First-principles data

InFrO$_{2}$ (space group I$\bar{4}$2d) | vdW-DF-cx | calculated lowest direct bandgap 1.743 eV
RhMn$_{3}$La$_{2}$P$_{4}$ (space group P$\bar{4}$m2), copper atom occupying a manganese lattice site (site 3 of 3), sublattice concentration 1/9 | PET-OMat-S (machine-learned potential) | energy of substitution 0.66 eV
germanium carbide (space group P3m1), antimony atom occupying a germanium lattice site (site 5 of 5), 20% Sb substitution | r2SCAN | total spin magnetic moment of the cell 1 μ_B | maximum local spin moment 0.418 μ_B
CsInBiH (space group P3m1), (11-20) surface, 9.5 Å film | LAK (remark: doubtful: it includes the strain energy of another functional's geometry) | surface energy γ 0.33 J m⁻²